Calculated properties

HSE06-D3(BJ)//r2SCAN+rVV10 gives a neutral Sb atom on Ge's site in clean germanium (001) 2×1 surface under an equibiaxial in-plane strain of −3.0% (1.20 nm² slab cell) (remark: r2SCAN+rVV10 missed its lab check; the reference has a trapped carrier, so it depends on that one's depth) a second-layer (first subsurface layer) segregation energy, referenced to the ninth layer, negative if favourable of -0.67 eV, a ΔE(9→3) between dimer rows, negative when favorable of -0.50 eV, an E(layer 3, under a dimer row) − E(layer 9) of -0.53 eV, an energy of the atom in the fourth layer between the dimer rows relative to the ninth layer of -0.45 eV, a segregation energy from the ninth to the fourth atomic layer (under a dimer row), negative if favourable of -0.36 eV and an E_seg, 9th → 6th layer (negative if favorable) of -0.23 eV.